DFT results

We ran mBEEF on Pd1 Sn1 Sr1 in P-62m, #189 (remark: doubtful: it includes the strain energy of another functional's geometry) and found that its ΔHf is -0.80 eV atom⁻¹.

When Al1 F4 Ga3 S4 in P3m1, #156 is calculated with PET-MAD-S 1.6+D3(BJ) (machine-learned potential), the ΔHf is -1.81 eV atom⁻¹.

We ran vdW-DF-cx on Ge2 S3 Sn1 in P2₁/m, #11 (remark: doubtful: it includes the strain energy of another functional's geometry) and found that its ΔHf is -0.47 eV atom⁻¹.

We ran PBEsol on Ag1 Au2 Zn1 in P4/mmm, #123 and found that its ΔHf is -0.15 eV atom⁻¹.

When P3 Sb1 Sc5 Se1 in Cm, #8 is calculated with r²SCAN, the ΔHf is -1.61 eV atom⁻¹.

We ran vdW-DF-C09 on Se4 Sn1 Ti1 in C2/m, #12 (remark: doubtful: it includes the strain energy of another functional's geometry) and found that its ΔHf is -0.74 eV atom⁻¹.

We ran MACE-MPA-0 (machine-learned potential) on Nb1 Sn1 Zr1 in I4/mmm, #139 and found that its ΔHf is -0.41 eV atom⁻¹.

We ran PBEsol on ordered Hf₀.₃₇₅Ti₀.₆₂₅N in R-3m, #166 and found that its ΔHf is -1.87 eV atom⁻¹.

When Cs1 Se2 Te1 Tl1 in C2/m, #12 is calculated with r²SCAN, the ΔHf is -0.63 eV atom⁻¹.

When YPt2Cu2 in I4/mmm is calculated with r2SCAN+SOC (remark: doubtful: it includes the strain energy of another functional's geometry), the ΔHf is -0.61 eV atom⁻¹.

When S1 Se1 W1 in Cm, #8 is calculated with r2SCAN+D3(BJ), the ΔHf is -0.79 eV atom⁻¹.

When BeZnS2 in Pmn21 is calculated with PBEsol, the ΔHf is -0.95 eV atom⁻¹.

We ran LDA on Al1 Fe5 Si4 in P4/mmm, #123 (remark: doubtful: it includes the strain energy of another functional's geometry) and found that its ΔHf is -0.66 eV atom⁻¹.

When Cu1 Mo1 Ti2 in Fm-3m, #225 is calculated with PET-OMAD-S (machine-learned potential), the ΔHf is -0.12 eV atom⁻¹.

We ran rMS-RPBEl on ordered Mg₂.₅Zn₀.₅Ga₂ in P4/mmm, #123 (remark: doubtful: it includes the strain energy of another functional's geometry) and found that its ΔHf is -0.13 eV atom⁻¹.

We ran optB88-vdW on Ge1 Mo1 in P2₁3, #198 and found that its ΔHf is -0.05 eV atom⁻¹.

When Ba1 F6 Hf1 in Cmme, #67 is calculated with vdW-DF-cx (remark: doubtful: it relaxed to a cell whose proportions differ from the given one's by over 8%), the ΔHf is -4.21 eV atom⁻¹.

We ran r²SCAN on Ag5In4 in P-1 and found that its ΔHf is 0.00 eV atom⁻¹.

We ran PET-OMat-S (machine-learned potential) on C1 Hf3 N4 Zr2 in I4mm, #107 and found that its ΔHf is -1.66 eV atom⁻¹.

We ran rev-vdW-DF2 on Nb1 Pt1 Sn2 Te8 in P2/m, #10 and found that its ΔHf is -0.20 eV atom⁻¹.

When a sheet of Nb1 S2 in P-6m2, #187 (1-layer slab) is calculated with r2SCAN+rVV10 (remark: doubtful: it includes the strain energy of another functional's geometry), the ΔHf is -1.20 eV atom⁻¹.

When Bi1 In1 Pd2 Ti2 in I-42d, #122 is calculated with PBEsol, the ΔHf is -0.42 eV atom⁻¹.

When Al2 Sc2 Zn1 in P4/mbm, #127 is calculated with r²SCAN, the ΔHf is -0.44 eV atom⁻¹.

When TaNbIn in I4mm is calculated with HSE06 (remark: doubtful: it includes the strain energy of another functional's geometry), the ΔHf is -0.01 eV atom⁻¹.

When HfFe2Ni3 in Imm2 is calculated with PET-OMat-S (machine-learned potential), the ΔHf is -0.21 eV atom⁻¹.

We ran r²SCAN on Fe4 P4 Ta3 V1 in Pm, #6 and found that its ΔHf is -0.71 eV atom⁻¹.

We ran r2SCAN+SOC on Ba2 Cu2 S5 Th1 in C2/m, #12 (remark: doubtful: it includes the strain energy of another functional's geometry) and found that its ΔHf is -1.83 eV atom⁻¹.

When Ag3PtCu2Al10 in Amm2 is calculated with PBEsol, the ΔHf is -0.14 eV atom⁻¹.

When As1 P1 Te3 in C2/m, #12 is calculated with PBEsol+D3(BJ) (remark: doubtful: it includes the strain energy of another functional's geometry), the ΔHf is 0.13 eV atom⁻¹.

We ran PBEsol on Cd4 Mg1 S2 Se4 Zn1 in Cm, #8 and found that its ΔHf is -0.71 eV atom⁻¹.

When Bi4 Mn1 Ru1 in P2/m, #10 is calculated with vdW-DF-cx (remark: doubtful: it includes the strain energy of another functional's geometry), the ΔHf is 0.28 eV atom⁻¹.

We ran r²SCAN on La6 P1 Sb5 in C2/m, #12 and found that its ΔHf is -1.56 eV atom⁻¹.